Computed values

Compound  Case  Functional  Remark  Segregation energy relative to a substitutional site in bulk Ru (negative = favorable segregation) [eV]
Ni at the (10-13)[1-210] symmetric tilt grain boundary of hcp Ru  solute on the Ru site 2.6 Å away from the interface plane, boundary area of 0.67 nm² per solute atom  r2SCAN meta-GGA  this method missed its lab check  -0.03